Calculated properties

Formula	Symmetry	System	Method	Remark	Result
SSn	Imm2, #44	+2.4% biaxial strain parallel to (010), zero out-of-plane strain	rev-vdW-DF2	-	average nearest-neighbor distance 2.758 Å; shortest S–neighbor distance in the first coordination shell 2.758 Å; maximum first-shell bond length around sulfur 3.152 Å
SSeSn2	Amm2, #38	at the lattice parameters of Pb2SSe	rev-vdW-DF2	-	average nearest-neighbor distance 2.659 Å; average distance from the Sn site to its 5 nearest neighbors 2.969 Å
BSb	-	sheet	PBE	without LO-TO splitting	maximum zone-center phonon frequency (no LO-TO splitting) 703 cm-1
AgLaO2	P6_3/mmc, #194	-	PBEsol	-	static k value 12